Simulation summary

Calculations on neutral H at an interstitial site (H(i)) in hexagonal Co3Rh3W2 in P-6m2 (24-atom host supercell) with r2SCAN yield a DOS near E_F (about ±0.4 eV) of 0.564 states/eV per atom, an electron spin polarization in an energy window around E_F of -0.92 %, a net spin magnetisation per cell of 10 μB and a maximum spin magnetic moment on a single atom of 1.351 μB.
Calculations on substitutional Nb on the Hf site (Nb(Hf)) in trigonal Ba3Hf2O9Sc in P-3m1 (1/4 substitution) with HSE06 yield a DOS near E_F (about ±0.4 eV) of 0.386 states/eV per atom.